Simulation summary

reaction Mo((CH3)3CN)2(N(CH3)2)2* → Mo(CH3C(CH2)(CH3)N)((CH3)3CN)(N(CH3)2)2* + H* on Mo(110) precovered with 1.1 (CH3)3CN per nm², 1.75 nm² cell | rev-vdW-DF2 (remark: this method missed its lab check on clean surfaces' barriers) | apparent activation barrier, referenced to the gas-phase reactant -3.44 eV | change in apparent activation energy relative to the clean surface, both measured from the gas phase 0.48 eV